elementary step CH3N* + * → CH3* + N* on Cu(111) | RPBE//rev-vdW-DF2 (remark: not checked against measurements) | energy change of the surface reaction, each species adsorbed on its own: 1.56 eV
Mo(110) (clean surface), reaction MoOF4 → MoOF3* + F* at a full inhibitor layer of bis(dimethylamino)dimethylsilane (bound by SiMe2(NMe2)2 → SiC6H17N2* + ½ H2; 2.0 per nm²), less one molecule per cell,, 1.54 nm² surface unit cell, gas-phase pressure of 10 Pa | transition-state theory on rev-vdW-DF2//r²SCAN+rVV10 (remark: not checked against measurements; the product can fall back, so it assumes a further step that takes 1 s; with estimated vibrations) | log10 of the net rate per site in s⁻¹ at 250 °C, ignoring competing reactions: 2.6 | log10 of the net rate per site in s⁻¹ at 400 °C, ignoring competing reactions: 2.0 | log10 of the net rate per site in s⁻¹ at 550 °C, ignoring competing reactions: 1.6